Computed values

PBEsol predicts that AgCuSr$_2$Ba$_2$Sb$_2$ [P$\bar{4}$m2] has a median energy of the optical transitions of 0.694 eV and an energy of mixing from BaSrAgSb and BaSrCuSb in the F-43m structure of 0.599 meV/atom. r2SCAN predicts that AlGa$_3$As$_3$Sb [Cm] has a median energy of the optical transitions of 4.133 eV. HSE06 predicts that Mg2Hg3SSe4 [Cm] has a median energy of the optical transitions of 5.040 eV. r2SCAN gives Ba3SiO5 [P-43m] a median energy of the optical transitions of 10.08 eV. HLE17 predicts that zinc blende GaN [F$\bar{4}$3m] has a median energy of the optical transitions of 8.150 eV. r2SCAN gives Ta$_2$ScYO$_8$ [P2] a median energy of the optical transitions of 8.559 eV and an energy of mixing from YTaO4 and ScTaO4 in the P2/c structure of 20.82 meV/atom. TPSS gives Na$_3$PS$_4$ [Pmn2$_1$] a median energy of the optical transitions of 7.606 eV. DD-r²SCANH gives B$_8$C$_4$Se$_3$S [C2] a median energy of the optical transitions of 7.861 eV.